{"compound": "La2Zr2O5Te2", "space_group": "I4/mmm", "method": "GGA-PBEsol", "C13 [GPa]": 54.71, "C33 [GPa]": 73.92, "C44 [GPa]": 32.78, "ν_H": 0.266, "longitudinal wave speed c_L in a polycrystal [km/s]": 4.763, "polycrystalline transverse sound velocity [km/s]": 2.688}
{"compound": "CdAlAsS", "space_group": "R3m", "method": "GGA-PBEsol", "C13 [GPa]": 41.74, "C33 [GPa]": 124.1, "C44 [GPa]": 23.90, "ν_H": 0.316, "longitudinal wave speed c_L in a polycrystal [km/s]": 4.898, "polycrystalline transverse sound velocity [km/s]": 2.541}
{"compound": "CsGeF3", "space_group": "R3c", "method": "GGA-PBEsol", "C13 [GPa]": 3.87, "C33 [GPa]": 31.79, "C44 [GPa]": 3.41, "ν_H": 0.329, "longitudinal wave speed c_L in a polycrystal [km/s]": 1.988, "polycrystalline transverse sound velocity [km/s]": 1.004}
{"compound": "InBN2", "space_group": "P-4m2", "method": "GGA-PBEsol", "C13 [GPa]": 154.6, "C33 [GPa]": 428.4, "C44 [GPa]": 119.0, "ν_H": 0.278, "longitudinal wave speed c_L in a polycrystal [km/s]": 7.600, "polycrystalline transverse sound velocity [km/s]": 4.212}
{"compound": "MgCdZnMoO6", "space_group": "R3", "method": "GGA-PBEsol", "C13 [GPa]": 80.89, "C33 [GPa]": 185.3, "C44 [GPa]": 56.00, "ν_H": 0.297, "longitudinal wave speed c_L in a polycrystal [km/s]": 6.097, "polycrystalline transverse sound velocity [km/s]": 3.275}
{"compound": "Ba4H4At3I", "space_group": "I4mm", "method": "GGA-PBEsol", "C13 [GPa]": 18.60, "C33 [GPa]": 31.28, "C44 [GPa]": 18.08, "ν_H": 0.251, "longitudinal wave speed c_L in a polycrystal [km/s]": 2.765, "polycrystalline transverse sound velocity [km/s]": 1.594}
{"compound": "NaGaIn2I6", "space_group": "R-3", "method": "GGA-PBEsol", "C13 [GPa]": 9.36, "C33 [GPa]": 14.46, "C44 [GPa]": 3.65, "ν_H": 0.376, "longitudinal wave speed c_L in a polycrystal [km/s]": 1.911, "polycrystalline transverse sound velocity [km/s]": 0.853}
{"compound": "K2Zn2PAs", "space_group": "P-6m2", "method": "GGA-PBEsol", "C13 [GPa]": 10.20, "C33 [GPa]": 47.05, "C44 [GPa]": 16.59, "ν_H": 0.216, "longitudinal wave speed c_L in a polycrystal [km/s]": 4.593, "polycrystalline transverse sound velocity [km/s]": 2.766}
{"compound": "Cu3AgCl4", "space_group": "I-42m", "method": "HISS", "C13 [GPa]": 39.90, "C33 [GPa]": 48.37, "C44 [GPa]": 11.42, "ν_H": 0.411}
{"compound": "MgCd2Zn2Te5", "space_group": "I-4m2", "method": "GGA-PBEsol", "C13 [GPa]": 36.35, "C33 [GPa]": 57.86, "C44 [GPa]": 21.12, "ν_H": 0.333, "longitudinal wave speed c_L in a polycrystal [km/s]": 3.477, "polycrystalline transverse sound velocity [km/s]": 1.742}
{"compound": "Li4SSe", "space_group": "P4/mmm", "method": "GGA-PBEsol", "C13 [GPa]": 19.35, "C33 [GPa]": 76.87, "C44 [GPa]": 30.82, "ν_H": 0.190, "longitudinal wave speed c_L in a polycrystal [km/s]": 5.761, "polycrystalline transverse sound velocity [km/s]": 3.564}
{"compound": "CdSnSeO6", "space_group": "P312", "method": "LDA+U", "C13 [GPa]": 78.32, "C33 [GPa]": 154.8, "C44 [GPa]": 37.12, "ν_H": 0.330, "longitudinal wave speed c_L in a polycrystal [km/s]": 5.747, "polycrystalline transverse sound velocity [km/s]": 2.897}
{"compound": "KAgTe", "space_group": "P4/nmm", "method": "GGA-PBEsol", "C13 [GPa]": 18.77, "C33 [GPa]": 38.51, "C44 [GPa]": 9.20, "ν_H": 0.300, "longitudinal wave speed c_L in a polycrystal [km/s]": 2.853, "polycrystalline transverse sound velocity [km/s]": 1.524}
{"compound": "Hf2LiIn", "space_group": "P4/mmm", "method": "HISS", "C13 [GPa]": 81.12, "C33 [GPa]": 124.2, "C44 [GPa]": 73.53, "ν_H": 0.288, "longitudinal wave speed c_L in a polycrystal [km/s]": 3.897, "polycrystalline transverse sound velocity [km/s]": 2.128}
{"compound": "InGa", "space_group": "P-6m2", "method": "GGA-PBEsol", "C13 [GPa]": 48.02, "C33 [GPa]": 61.98, "C44 [GPa]": 4.57, "ν_H": 0.474, "longitudinal wave speed c_L in a polycrystal [km/s]": 2.733, "polycrystalline transverse sound velocity [km/s]": 0.604}
{"compound": "WRu2Ni", "space_group": "I4/mmm", "method": "GGA-PBEsol", "C13 [GPa]": 270.0, "C33 [GPa]": 411.7, "C44 [GPa]": 186.1, "ν_H": 0.309, "longitudinal wave speed c_L in a polycrystal [km/s]": 5.947, "polycrystalline transverse sound velocity [km/s]": 3.126}
{"compound": "WVN", "space_group": "P3m1", "method": "GGA-PBEsol", "C13 [GPa]": 257.9, "C33 [GPa]": 450.1, "C44 [GPa]": 122.4, "polarization-averaged intraband plasma energy [eV]": 6.871, "unscreened plasma energy in the basal plane [eV]": 6.658, "free-carrier plasma energy in the c direction [eV]": 7.278}
{"compound": "Cs2AuCl", "space_group": "P4/mmm", "method": "GGA-PBEsol", "C13 [GPa]": 10.08, "C33 [GPa]": 32.10, "C44 [GPa]": 9.95, "ν_H": 0.252, "longitudinal wave speed c_L in a polycrystal [km/s]": 2.253, "polycrystalline transverse sound velocity [km/s]": 1.297}
{"compound": "BaS2O6", "space_group": "R3", "method": "rVV10", "C13 [GPa]": -3.09, "C33 [GPa]": 10.60, "C44 [GPa]": 4.65, "ν_H": 0.236}
{"compound": "Y2ScGaN4", "space_group": "R3m", "method": "GGA-PBEsol", "C13 [GPa]": 97.88, "C33 [GPa]": 360.6, "C44 [GPa]": 84.97, "ν_H": 0.312, "longitudinal wave speed c_L in a polycrystal [km/s]": 7.049, "polycrystalline transverse sound velocity [km/s]": 3.685}
{"compound": "AgScS2", "space_group": "P3m1", "method": "GGA-PBEsol", "C13 [GPa]": 65.04, "C33 [GPa]": 126.0, "C44 [GPa]": 12.62, "ν_H": 0.381, "longitudinal wave speed c_L in a polycrystal [km/s]": 4.896, "polycrystalline transverse sound velocity [km/s]": 2.146}
{"compound": "ScCd2BiO6", "space_group": "R3", "method": "GGA-PBEsol", "C13 [GPa]": 101.2, "C33 [GPa]": 175.8, "C44 [GPa]": 63.96, "ν_H": 0.315, "longitudinal wave speed c_L in a polycrystal [km/s]": 5.576, "polycrystalline transverse sound velocity [km/s]": 2.896}
{"compound": "Al3P2As", "space_group": "P-4m2", "method": "GGA-PBEsol", "C13 [GPa]": 62.23, "C33 [GPa]": 119.8, "C44 [GPa]": 56.56, "ν_H": 0.274, "hardness (Vickers, empirical estimate) [GPa]": 6.584, "longitudinal wave speed c_L in a polycrystal [km/s]": 7.026}
{"compound": "SrMgAsH", "space_group": "P3m1", "method": "GGA-PBEsol", "remark": "doubtful: it relaxed to a cell whose proportions differ from the given one's by over 8%", "C13 [GPa]": 28.72, "C33 [GPa]": 21.22, "C44 [GPa]": 41.10, "ν_H": 0.228, "longitudinal wave speed c_L in a polycrystal [km/s]": 4.058, "polycrystalline transverse sound velocity [km/s]": 2.409}
{"compound": "Pd2NiGa", "space_group": "P4/mmm", "method": "HSE06 hybrid DFT", "C13 [GPa]": 132.4, "C33 [GPa]": 218.6, "C44 [GPa]": 84.30, "largest on-site spin moment [Bohr magnetons]": 1.097, "ν_H": 0.317, "longitudinal wave speed c_L in a polycrystal [km/s]": 4.997}
{"compound": "Cs2HgS2", "space_group": "I4/mmm", "method": "GGA-PBEsol", "C13 [GPa]": 7.39, "C33 [GPa]": 31.95, "C44 [GPa]": 0.82, "ν_H": 0.375}
{"compound": "Na2ZnSnCl6", "space_group": "R3", "method": "GGA-PBEsol", "C13 [GPa]": 24.08, "C33 [GPa]": 41.21, "C44 [GPa]": 10.72, "ν_H": 0.364, "longitudinal wave speed c_L in a polycrystal [km/s]": 3.785, "polycrystalline transverse sound velocity [km/s]": 1.752}
{"compound": "BeZn3TeS3", "space_group": "R3m", "method": "GGA-PBEsol", "C13 [GPa]": 42.02, "C33 [GPa]": 136.9, "C44 [GPa]": 31.75, "ν_H": 0.290, "longitudinal wave speed c_L in a polycrystal [km/s]": 5.157, "polycrystalline transverse sound velocity [km/s]": 2.804}
{"compound": "KRhTe2", "space_group": "P-3m1", "method": "GGA-PBEsol", "C13 [GPa]": 26.63, "C33 [GPa]": 59.96, "C44 [GPa]": 22.13, "ν_H": 0.266, "longitudinal wave speed c_L in a polycrystal [km/s]": 3.658, "polycrystalline transverse sound velocity [km/s]": 2.064}
{"compound": "K5H4F", "space_group": "R-3m", "method": "AM05", "C13 [GPa]": 9.00, "C33 [GPa]": 31.74, "C44 [GPa]": 12.38, "ν_H": 0.209, "longitudinal wave speed c_L in a polycrystal [km/s]": 4.436, "polycrystalline transverse sound velocity [km/s]": 2.691}
{"compound": "Ca2ZnO3", "space_group": "P-3m1", "method": "GGA-PBEsol", "C13 [GPa]": 80.25, "C33 [GPa]": 230.7, "C44 [GPa]": 56.85, "ν_H": 0.345, "longitudinal wave speed c_L in a polycrystal [km/s]": 6.628, "polycrystalline transverse sound velocity [km/s]": 3.221}
{"compound": "CaAl2ZrO6", "space_group": "R3", "method": "GGA-PBEsol", "C13 [GPa]": 74.99, "C33 [GPa]": 227.0, "C44 [GPa]": 88.74, "ν_H": 0.258, "longitudinal wave speed c_L in a polycrystal [km/s]": 7.983, "polycrystalline transverse sound velocity [km/s]": 4.562}